GeAsSe [#52], C interstitial, under the most favourable growth conditions for the dopant, Δμ_C = 0 eV relative to the elemental phase; r2SCAN+rVV10 with HSE06 band edges (remark: a lower state may be missing; an unsure finite-size correction; not checked against measurements); defect formation energy ΔHD,q (q = +4, EF = EV): 3.25 eV
Au [Fm-3m], free-standing 1.19 nm thick (111) film, 5 atomic layers, 300 K, current along [1-21]; RPBE on rescaled r2SCAN geometries (remark: not checked against measurements); ballistic conductance per unit width: 13.0 G₀/nm; ballistic Landauer conductance per cross-sectional area G/A: 0.833 ×10¹⁵ S/m²; specific ballistic conductance (G/A) divided by its bulk value: 0.996; (σ/τ)/(σ/τ)_bulk at equal constant τ: 0.998